Simulation summary

HISS gives Si_Al near the a-Al2O3/a-SiO2 interface (0.1 Å into the amorphous Al2O3 from interface 2, at a site bonded to 4 O) (remark: one site in one model; a metastable level in HSE06; the glass itself may hold the carrier; the same calculation in HSE06 missed its lab check) a transition level above valence band of amorphous Al2O3 (+1/0) of 6.43 eV.
HSE06 hybrid DFT predicts that a near-interface O_i at the Al0.25Ga0.75N(0001)/Al2O3 interface (5.4 Å into the Al0.25Ga0.75N from interface 2, the N face, (000-1), of Al0.25Ga0.75N against Al2O3, bonded to 2 Al + 2 Ga at charge +2, bonded to 2 Al + 1 N at charge 0) (remark: one site in one model; a metastable level; includes a wider rearrangement of the stack; the defect moves or rebonds away from this site; this method missed its lab check) has a transition level above valence band of amorphous Al2O3 (+1/0) of 2.32 eV and a transition level below conduction band of amorphous Al2O3 (+1/0) of 3.12 eV.
HSE06 hybrid DFT gives an O vacancy near the amorphous Al2O3/β-Ga2O3(-201) interface (5.0 Å into the amorphous Al2O3 from interface 1, at a site bonded to 3 Al) (remark: one site in one model; one charge is only metastable; a lower structure may be missing; this method missed its lab check) a transition level above valence band of amorphous Al2O3 (+2/0) of 3.85 eV and a transition level below conduction band of amorphous Al2O3 (+2/0) of 1.59 eV.
HSE06 hybrid DFT gives interstitial H near the interface of orthorhombic Hf0.5Zr0.5O2(100) on amorphous Al2O3 (6.5 Å into the orthorhombic Hf0.5Zr0.5O2 from interface 1, bonded to 1 O at charge +1, bonded to 1 Hf + 1 Zr at charge -1) (remark: one site in one model; a metastable level; the H stays a proton, with its electrons on the stack's own atoms; its depth differs with its charge; this method missed its lab check) a transition level above valence band of amorphous Al2O3 (0/-1) of 2.50 eV and a transition level below conduction band of amorphous Al2O3 (0/-1) of 2.94 eV.
HSE06 hybrid DFT predicts that O interstitial near the amorphous ZrO2/amorphous Al2O3 interface (2.7 Å into the amorphous Al2O3 from interface 1, bonded to 1 Al + 1 O at charge +2, bonded to 2 Al + 1 Zr at charge -2) (remark: one site in one model; not converged with the cell's size; its depth differs with its charge; this method missed its lab check) has a transition level above valence band of amorphous Al2O3 (-1/-2) of 1.63 eV and a transition level below conduction band of amorphous Al2O3 (-1/-2) of 3.80 eV.
HSE06 hybrid DFT predicts that an As vacancy near the interface of Al2O3 on As-terminated In0.5Ga0.5As(001) (6.8 Å into the In0.5Ga0.5As from interface 1, the upper As-terminated (001) face of In0.5Ga0.5As against Al2O3, at a site bonded to 2 Ga + 2 In) (remark: one site in one model; one charge is only metastable; this method missed its lab check) has a transition level above valence band of amorphous Al2O3 (+2/+1) of 3.51 eV, a transition level below conduction band of amorphous Al2O3 (+2/+1) of 1.92 eV, a transition level above valence band of In0.5Ga0.5As (+1/0) of 0.77 eV, a transition level below conduction band of In0.5Ga0.5As (+1/0) of -0.25 eV, a transition level above valence band of amorphous Al2O3 (+1/0) of 4.83 eV and a transition level below conduction band of amorphous Al2O3 (+1/0) of 0.61 eV.
HSE06 hybrid DFT gives an As vacancy near the interface of Al2O3 on As-terminated GaAs(001) (6.5 Å into the GaAs from interface 1, the upper As-terminated (001) face of GaAs against Al2O3, at a site bonded to 4 Ga) (remark: one site in one model; a metastable level; the defect moves or rebonds away from this site; not converged with the cell's size; this method missed its lab check) a transition level above valence band of amorphous Al2O3 (-2/-3) of 4.49 eV and a transition level below conduction band of amorphous Al2O3 (-2/-3) of 0.95 eV.